Simulation summary

Cu/Cu(111), single adatom at an A-type step with alternating Cu and Sn edge atoms
functional: transition-state theory on r2SCAN+rVV10
remark: this method missed its lab check on barriers; the adatom is metastable, as it's lower once it enters or rearranges the surface; the added element's arrangement is assumed
step-edge diffusion hop rate per path along the lower side of the step at 25 °C: 1.1e+08 s⁻¹
step-edge diffusion hop rate per path along the lower side of the step at 100 °C: 8.9e+08 s⁻¹
step-edge diffusion hop rate per path along the lower side of the step at 250 °C: 9.3e+09 s⁻¹
step-edge diffusion hop rate per path along the lower side of the step at 400 °C: 3.4e+10 s⁻¹

a single Ir adatom at an A step (with a square microfacet) of Co(0001)
functional: transition-state theory on r2SCAN+rVV10 with RPBE's prefactor
remark: this method missed its lab check on barriers
step-edge diffusion hop rate per path along the lower side of the step at 25 °C: 370000 s⁻¹
step-edge diffusion hop rate per path along the lower side of the step at 100 °C: 8.8e+06 s⁻¹
step-edge diffusion hop rate per path along the lower side of the step at 250 °C: 3.3e+08 s⁻¹
step-edge diffusion hop rate per path along the lower side of the step at 400 °C: 2.4e+09 s⁻¹

lone iridium adatom at a B step on Ir(111) whose edge has copper in every second site
functional: transition-state theory on r2SCAN+rVV10
remark: this method missed its lab check on barriers; the adatom is metastable, as it's lower once it enters or rearranges the surface; the added element's arrangement is assumed
step-edge diffusion hop rate per path along the lower side of the step at 25 °C: 2.4 s⁻¹
step-edge diffusion hop rate per path along the lower side of the step at 100 °C: 580 s⁻¹
step-edge diffusion hop rate per path along the lower side of the step at 250 °C: 290000 s⁻¹
step-edge diffusion hop rate per path along the lower side of the step at 400 °C: 9.3e+06 s⁻¹

Rh/Rh(111), single adatom at an A-type step with alternating Rh and Sn edge atoms
functional: transition-state theory on PBEsol
remark: the same calculation in r2SCAN+rVV10 missed its lab check on barriers; the added element's arrangement is assumed
step-edge diffusion hop rate per path along the lower side of the step at 25 °C: 5.5 s⁻¹
step-edge diffusion hop rate per path along the lower side of the step at 100 °C: 1300 s⁻¹
step-edge diffusion hop rate per path along the lower side of the step at 250 °C: 700000 s⁻¹
step-edge diffusion hop rate per path along the lower side of the step at 400 °C: 2.3e+07 s⁻¹

isolated Mo adatom at an Sn-alloyed close-packed step edge on Mo(110) (Sn in alternate edge sites)
functional: transition-state theory on r2SCAN+rVV10
remark: this method missed its lab check on barriers; the adatom is metastable, as it's lower once it enters or rearranges the surface; the slab's magnetism may be an artefact; the added element's arrangement is assumed
step-edge diffusion hop rate per path along the lower side of the step at 25 °C: 0.041 s⁻¹
step-edge diffusion hop rate per path along the lower side of the step at 100 °C: 23 s⁻¹
step-edge diffusion hop rate per path along the lower side of the step at 250 °C: 31000 s⁻¹
step-edge diffusion hop rate per path along the lower side of the step at 400 °C: 1.7e+06 s⁻¹

a single Ru adatom at a B step (with a triangular microfacet), with Mn in every third site of its edge, of Ru(0001)
functional: transition-state theory on PBEsol
remark: the same calculation in r2SCAN+rVV10 missed its lab check on barriers; functionals disagree on its spin; the added element's arrangement is assumed
step-edge diffusion hop rate per path along the lower side of the step at 25 °C: 110 s⁻¹
step-edge diffusion hop rate per path along the lower side of the step at 100 °C: 12000 s⁻¹
step-edge diffusion hop rate per path along the lower side of the step at 250 °C: 2.5e+06 s⁻¹
step-edge diffusion hop rate per path along the lower side of the step at 400 °C: 4.7e+07 s⁻¹